TaTi5C4Si2 in P-3m1, #164, neutral missing tantalum atom, 48-atom cell, μi = μi(pure element)
functional: r2SCAN meta-GGA
E_f: 5.70 eV

Ba2SrCaS4 in P2/m
functional: HSE06 hybrid DFT
formation enthalpy: -2.29 eV per atom

Y4SeS2 in R-3m, #166, (10-11) facet, thickness t = 16.6 Å
functional: PET-OMat-S (machine-learned potential)
surface energy per unit area: 0.90 J/m²

AuInTe2 in Pbcn, #60, neutral tellurium on the gold site, cell size N_atoms = 32
functional: HSE06+D3(BJ)
calculated HOMO-LUMO gap: 0.000 eV

LaPdIn4Ga2 in P4/mmm, #123, cadmium atom occupying an indium lattice site, 1 in every 16 substituted
functional: HSE06 hybrid DFT
density of states N(E) averaged over approximately EF ± 0.4 eV: 0.246 states/eV per atom

TiPtSe2Te2 in Cm
functional: r²SCAN+rVV10
average volume per atom: 24.4 Å³/atom

Ba7Sr4Ca in P-3m1, #164
functional: PET-MAD-S 1.6 (machine-learned potential)
bulk modulus B: 8 GPa

ScSe in P6_3/mmc, #194, (11-20) facet, thickness t = 7.5 Å
functional: r2SCAN meta-GGA
remark: doubtful: it includes the strain energy of another functional's geometry
surface energy per unit area: 0.96 J/m²

V3Cr4 in R3m, #160, (11-20) facet, thickness t = 6.1 Å
functional: SevenNet-l3i5 (machine-learned potential)
surface energy per unit area: 3.10 J/m²

Ta2Nb in P-3m1, #164, (10-10) facet, thickness t = 16.1 Å
functional: HSE06 hybrid DFT
remark: doubtful: it includes the strain energy of another functional's geometry
surface energy per unit area: 2.94 J/m²

Ga2AlPAs2 in Imm2, #44, (010) facet, thickness t = 5.9 Å
functional: r2SCAN meta-GGA
surface energy per unit area: 0.77 J/m²

Zr4Os in P-1, #2
functional: DFT (PBEsol)
Debye temperature ΘD from the average sound velocity: 296.6 K

ordered CoGa0.75Al0.25 in P4/mmm, #123
functional: SevenNet-0 (machine-learned potential)
formation enthalpy: -0.39 eV per atom

BiSBr in P2_1/m, #11, isolated sheet, 3 layers thick
functional: HISS
electron effective mass m*: 0.27 m₀

PdAgO2 in P2/m, #10, neutral missing palladium atom (6-fold site), 24-atom cell, μi = μi(pure element)
functional: mBEEF
remark: doubtful: it includes the strain energy of another functional's geometry
E_f: 4.26 eV

Ba6Mg2In in Fmmm, #69
functional: r²SCAN+SOC
calculated energy band gap: 0.00 eV